Computed values

At the r2SCAN on HSE06 geometries level, the indium-aluminum pair (In_{Hf}–Al_{Hf}) in monoclinic hafnium(IV) oxide (charge -1, spin 1/2, about C1 symmetry, nucleus: Hf with 7 O at 2.04 to 2.25 Å, 6.69 Å from the atom with the most spin) (remark: this charge is never the stable one; the isotropic part lacks core polarization) shows an isotropic hyperfine coupling constant of ¹⁷⁷Hf of 1.72 MHz and a dipolar ¹⁷⁷Hf hyperfine coupling constant T (A∥ = a_iso + 2T) of 0.25 MHz.
At the r2SCAN level, the vacancy-zirconium pair (V_{O}–Zr_{Si}) in quartz (silicon(IV) oxide) [P3221] (most stable geometry for each charge state) (remark: not checked against measurements) shows a lowest eigenvalue of the elastic dipole tensor in charge state 0 (positive for lattice expansion) of -1.8 eV, a middle principal value of the elastic dipole tensor Pij at q = 0 (positive = expands the crystal) of 4.9 eV and a largest principal value of the elastic dipole tensor in charge state 0 (positive for lattice expansion) of 7.6 eV.
According to PBEsol on r2SCAN+rVV10 geometries, a free-standing (100) slab of polar orthorhombic (Pca21) Hf0.5Zr0.5O2 with 6 cation layers (polar axis ∥ c, Hf–Zr alternating planes, 1×2 cell, bare, 2 Sm on Hf and 1 V_O per 51 Å² cell, dopants at the outermost cation layer of the lower-vacuum-level face (as found before doping)) (remark: the same calculation in r2SCAN+rVV10 missed its lab check; the doped film is only metastable; the doped film is only metastable with the dopants in the middle; includes a rearrangement of a face with the dopants in the middle) has an energy of segregation from the centre of the film (negative if favourable) of -0.667 eV per Sm.
According to r2SCAN+rVV10, a C atom (in C2H5N; bonded to 2 H and N, and to 2 Co of the surface) of the adsorbed product of the step NMe2* → MeN=CH2* + H* (earlier: NMe2 is adsorbed alone) on clean Co(0001) (surface concentration Γ = 1.19 nm⁻²) (remark: the product may have lower forms) has a shortest C-H bond distance of 1.09 angstrom, a largest bond length d(C–H) of 1.15 angstrom, a C–N bond length of 1.39 angstrom, a distance from C to the nearest surface Co atom of 2.06 angstrom, a d_max(C–Co_surf) of 2.12 angstrom and a height along the surface normal, measured from the adsorbate-free slab's topmost heavy atom of 1.8 angstrom.
According to PBEsol, a single Fe atom adsorbed on W(211) (remark: the same calculation in r2SCAN+rVV10 missed its lab check on barriers) has a lowest hopping diffusion barrier of 0.569 eV, a second-lowest directional hopping barrier for surface diffusion of 1.701 eV and an energy barrier for the exchange mechanism with a surface atom of 1.877 eV.
At the HSE06 on r2SCAN+rVV10 geometries level, the ML GaSe/ML In2Te3 vdW heterostructure (In2Te3 in the polar α-In2Se3 phase) (cells: 2×2 on √3×√3, twist: 30°, polar layer: strained to match, dipole toward GaSe, fourfold side at the interface) (remark: not checked against measurements) shows a valence band maximum relative to the vacuum above (at 0.43 of the way from Γ to K in the supercell's folded zone) of -4.941 eV, a layer-projected weight of the valence band maximum (VBM) on layer 1 from the bottom of 100 %, a layer-projected weight of the valence band maximum (VBM) on layer 2 from the bottom of 0.00 %, a lowest conduction band energy (at Γ of the folded supercell zone) minus the top vacuum energy of -3.711 eV, a layer-projected weight of the conduction band minimum (CBM) on layer 1 from the bottom of 74 % and a layer-projected weight of the conduction band minimum (CBM) on layer 2 from the bottom of 26 %.
At the RPBE on rescaled r2SCAN geometries level, an extra O atom in amorphous Ti47N33O20 (in one cell, at the most stable site, with nearby atoms Ti 1.97, Ti 1.98, Ti 2.08, Ti 2.19 Å away, without zero-point energy) (remark: not checked against measurements; the glass itself settled at a site, which makes this unsure; a most stable site has a host atom moved to another place, and a lower one may have been missed; a learned potential made the glass) shows an absorption energy per atom at the most stable site relative to triplet-state O2 gas of -4.52 eV.
According to transition-state theory on RPBE, an isolated Al adatom at a close-packed step edge of Ni(100) (remark: the same calculation in r2SCAN+rVV10 missed its lab check on barriers) has a hopping rate per path along the step edge, at its foot, at 25 °C of 850000 s⁻¹, a hopping rate per path along the step edge, at its foot, at 100 °C of 2e+07 s⁻¹, a hopping rate per path along the step edge, at its foot, at 250 °C of 7.2e+08 s⁻¹ and a hopping rate per path along the step edge, at its foot, at 400 °C of 5.3e+09 s⁻¹.
According to r2SCAN with semicore states, an In atom (bonded to 6 O at 2.07 to 2.43 Å) in indium zinc oxide (amorphous, 5 In per 1 Zn) (undefected host, quenched structure no. 4) (remark: such values missed their lab check, which had only other elements; a learned potential made the glass) has an indium-115 quadrupolar coupling C_Q of 199 MHz.
At the ωB97X-D3(BJ) level, gaseous Zn(C2H5)(hfac) (hfac: hexafluoroacetylacetonate) shows a permanent electric dipole moment (μ) of 0.28 D.
At the HSE06 ΔSCF on r2SCAN geometries level, an In atom (with a share of the trapped electrons; neighbours O at 2.11, 2.12, 2.13 and 2.18 Å; nearest metal Zn at 2.83 Å; 2.09 Å from the defect) at an O vacancy (charge 0; the missing O was bonded to 3 In and 1 Zn; nearest metals Zn at 1.5 Å, In at 2.1 Å, In at 2.1 Å, In at 2.6 Å and In at 3.5 Å) in a-InGaZnO (In:Ga:Zn = 2:1:1) (remark: not checked against measurements; a learned potential made the glass; it may ionize in a larger cell) shows an indium 3d core-level binding energy minus its mean value in the film without defects of -0.78 eV.
At the r2SCAN on HSE06 geometries level, P on N's site next to P on N's site in wurtzite GaN [P63mc] (charge +1, spin 1/2, about Cs symmetry, nucleus: Ga with 4 N at 1.93 to 1.95 Å, 5.04 Å from the atom with the most spin, mean of 2 alike) (remark: this charge is never the stable one; the isotropic part lacks core polarization; in a test radical the isotropic part was over 25% off the all-electron value) shows a Fermi contact term for ⁶⁹Ga of 4.62 MHz and a dipolar hyperfine coupling T(⁶⁹Ga) (A∥ = A_iso + 2T) of 3.09 MHz.